First-principles data

Compound & Symmetry & Method & Remark & Formation energy per atom [eV atom⁻¹] \\
\hline
orthorhombic Cu3BiSe4 & Pmn21 & DFT-LDA & doubtful: it includes the strain energy of another functional's geometry & -0.12 \\